Formula, System, Method, Remark, Result
Mo diffusion along the Σ13 (31-40)[0001] symmetric tilt grain boundary in hcp Ru, -, RPBE, the same calculation in r2SCAN missed its lab check, energy of substitutional Mo above the most favourable Mo configuration there 0.00 eV; energy difference between the substitutional Mo–vacancy pair on Ru sites and the most stable state of Mo there 1.34 eV; energy of the Mo interstitial/interstitialcy relative to the lowest-energy Mo configuration there 1.88 eV
Mo diffusion along the coincidence interface of Rh(111) with N-terminated TiN(111), "matched at 16:13 surface cells, rotated by 13.9°, TiN strained by -0.4% and -0.4%", GGA-PBEsol, the same calculation in r2SCAN missed its lab check; an idealized interface, energy of substitutional Mo above the most favourable Mo configuration there 0.00 eV; energy difference between the substitutional Mo–vacancy pair on Rh sites and the most stable state of Mo there 0.69 eV
"diffusion of Mo along the Ru(0001)–TiN(111) coincidence boundary, TiN being N-terminated", "16:13 coincidence cell, rotation angle 13.9°, TiN strained by 0.3% and 0.3%", RPBE, the same calculation in r2SCAN missed its lab check; an idealized interface, energy of substitutional Mo above the most favourable Mo configuration there 0.00 eV; energy difference between the substitutional Mo–vacancy pair on Ru sites and the most stable state of Mo there 0.69 eV